DFT results

Within DFT-HSE06, Hf substituting for Ta in TaNb2Ge6 (space group C222) (1 in 4) is found to have an electronic density of states near the Fermi level (within about 0.4 eV) of 0.272 states/eV per atom.
A Ba substitutional on Sr in cubic AgPd4Sr (space group F-43m) (1 out of 4) was studied in r2SCAN+SOC, where its electronic density of states near the Fermi level (within about 0.4 eV) equals 0.587 states/eV per atom.
Within DFT-HSE06, a Ba substitutional on Sr in tetragonal CaInNSr2 (space group P4/mmm) (1 out of 12) is found to have an electronic density of states near the Fermi level (within about 0.4 eV) of 0.639 states/eV per atom.
Within r2SCAN-L, monoclinic S2SeSiY4 (space group P2/m) is found to have an electronic density of states near the Fermi level (within about 0.4 eV) of 0.335 states/eV per atom.
Within r2SCAN-L, an Ag substitutional on Si in ThSi2-type yttrium disilicide (x_Ag = 25%) is found to have an electronic density of states near the Fermi level (within about 0.4 eV) of 0.349 states/eV per atom.
An Al substitutional on Pt in A15 PtTa3 (1 out of 8) was studied in DFT-HSE06, where its electronic density of states near the Fermi level (within about 0.4 eV) equals 0.598 states/eV per atom.
Within DFT-r2SCAN, a Co substitutional on Pt (next to 8 Cu and 4 Pt) in monoclinic Cu6PdPt5 (space group P2/m) (1 out of 10) is found to have an electronic density of states near the Fermi level (within about 0.4 eV) of 0.851 states/eV per atom, a degree of spin polarisation around EF of -19.58 %, a cell spin magnetic moment of 2.941 μ_B and a largest local magnetic moment (spin contribution) of 2.159 μ_B.
Within rMS-RPBEl, a neutral H interstitial in tetragonal Mn2Pt9W (space group P4/mmm) (24-atom host supercell) is found to have an electronic density of states near the Fermi level (within about 0.4 eV) of 0.622 states/eV per atom, a degree of spin polarisation around EF of 20.33 %, a cell spin magnetic moment of 19.88 μ_B and a largest local magnetic moment (spin contribution) of 4.110 μ_B.
The neutral Ca self-interstitial in hexagonal CaPd6Y (space group P-6m2) (24-atom host supercell) was studied in DFT-HSE06, where its electronic density of states near the Fermi level (within about 0.4 eV) equals 0.244 states/eV per atom.
A Hg substitutional on In (site 1 of 2) in tetragonal CuIn3Pd12 (space group P4/mmm) (1 out of 6) was studied in vdW-DF-cx, where its electronic density of states near the Fermi level (within about 0.4 eV) equals 0.832 states/eV per atom.
orthorhombic GeHf3SiTa (space group Aem2) was studied in HISS, where its electronic density of states near the Fermi level (within about 0.4 eV) equals 0.312 states/eV per atom.
tetragonal CuGaZr4 (space group I422) was studied in WC, where its electronic density of states near the Fermi level (within about 0.4 eV) equals 1.091 states/eV per atom.
Neutral antisite N on the Ga sublattice in monoclinic GaHf4N2 (space group P2_1/m) (28-atom host supercell) was studied in r2SCAN+D3(BJ), where its electronic density of states near the Fermi level (within about 0.4 eV) equals 0.289 states/eV per atom.
Within DFT-HSE06, rhombohedral C3Ge7Si4 (space group R3m) is found to have an electronic density of states near the Fermi level (within about 0.4 eV) of 0.043 states/eV per atom.
Within GFN1-xTB (tight binding), TaW3S5Se3 (space group P1) is found to have an electronic density of states near the Fermi level (within about 0.4 eV) of 0.391 states/eV per atom.
Within GAM, a neutral Ru-on-Sn antisite in Ru2GeSn (space group P4/mmm) (32-atom cell) is found to have an electronic density of states near the Fermi level (within about 0.4 eV) of 0.495 states/eV per atom.
Within DFT-r2SCAN, hexagonal CoSe2Ti3Zr3 (space group P-62m) is found to have an electronic density of states near the Fermi level (within about 0.4 eV) of 0.747 states/eV per atom, a modulus of rigidity (Hill average) of 79.35 GPa, a Young's modulus E in the Hill approximation of 200.2 GPa, a stiffness matrix element C11 of 229.6 GPa, a stiffness matrix element C12 of 88.04 GPa and a stiffness matrix element C13 of 98.10 GPa.
MgCo2B2 (space group I4/mmm) was studied in DFT-HSE06, where its electronic density of states near the Fermi level (within about 0.4 eV) equals 0.145 states/eV per atom.
monoclinic Cu5Sb (space group C2/m) was studied in DFT-PBEsol, where its electronic density of states near the Fermi level (within about 0.4 eV) equals 0.284 states/eV per atom.
Within DFT-r2SCAN, a S substitutional on P in trigonal Al3InN3P (space group P3m1) (1 out of 4) is found to have an electronic density of states near the Fermi level (within about 0.4 eV) of 0.062 states/eV per atom.
A neutral In vacancy defect (10-fold site) in tetragonal In5Ni (space group I4/mcm) (24-atom host supercell) was studied in OFR2 (remark: doubtful), where its electronic density of states near the Fermi level (within about 0.4 eV) equals 0.458 states/eV per atom.
Within optB88-vdW, the neutral C self-interstitial in hexagonal CCr2N3W2 (space group P-6m2) (32-atom host supercell) is found to have an electronic density of states near the Fermi level (within about 0.4 eV) of 0.603 states/eV per atom.
Within DFT-r2SCAN, a neutral Cu vacancy defect in cubic Cu4MgTi (space group F-43m) (24-atom host supercell) is found to have an electronic density of states near the Fermi level (within about 0.4 eV) of 0.656 states/eV per atom.
A Cu substitutional on Rh in cubic MgRh4Sr (space group F-43m) (x_Cu = 25%) was studied in DFT-HSE06, where its electronic density of states near the Fermi level (within about 0.4 eV) equals 0.643 states/eV per atom.
Within rev-vdW-DF2, In substituting for Al in Ca2GaAl (space group Cmcm) (1 in 8) is found to have an electronic density of states near the Fermi level (within about 0.4 eV) of 0.614 states/eV per atom.
Within DFT-r2SCAN, Cu5Ge (space group R32) is found to have an electronic density of states near the Fermi level (within about 0.4 eV) of 0.260 states/eV per atom.
tetragonal Pd2RuTa (space group P4/mmm) was studied in DFT-HSE06, where its electronic density of states near the Fermi level (within about 0.4 eV) equals 0.479 states/eV per atom.
Within HISS, orthorhombic Al3LaO12Sr3Ta (space group Amm2) is found to have an electronic density of states near the Fermi level (within about 0.4 eV) of 0.290 states/eV per atom.
Within DFT-HSE06, cubic Ge6Ir7Y4 (space group Im-3m) is found to have an electronic density of states near the Fermi level (within about 0.4 eV) of 0.288 states/eV per atom.
Within r2SCAN+SOC, a neutral Nb vacancy in HfTa4Nb2C7 (space group P-1) (28-atom cell) is found to have an electronic density of states near the Fermi level (within about 0.4 eV) of 0.242 states/eV per atom.
A Zn substitutional on Cu (5-fold site) in orthorhombic Cu2LaSbSn (space group Cmme) (1 out of 12) was studied in HISS, where its electronic density of states near the Fermi level (within about 0.4 eV) equals 0.160 states/eV per atom.
orthorhombic CoGe2Ni3Si2 (space group Amm2) was studied in DFT-r2SCAN, where its electronic density of states near the Fermi level (within about 0.4 eV) equals 0.234 states/eV per atom.